Simulation summary

Au in No. 229, As on a lattice site, site fraction 1/32 by r2SCAN meta-GGA (remark: doubtful: it includes the strain energy of another functional's geometry) -> substitution energy E$_{sub}$ 0.96 eV
I3 In1 Sn1 in No. 63, Br-for-I substitution (site 2 of 2), site fraction 1/18 by r2SCAN meta-GGA -> substitution energy E$_{sub}$ -0.33 eV
Bi5 Fe2 O12 in No. 2, S-for-O substitution (site 3 of 4), site fraction 1/24 by HSE06 hybrid DFT (remark: not the ground state; doubtful: it includes the strain energy of another functional's geometry) -> substitution energy E$_{sub}$ 1.59 eV
Br6 In1 Tl2 Y1 in No. 146, Cd-for-In substitution, site fraction 1/4 by HSE06 hybrid DFT (remark: doubtful: it includes the strain energy of another functional's geometry) -> substitution energy E$_{sub}$ 1.06 eV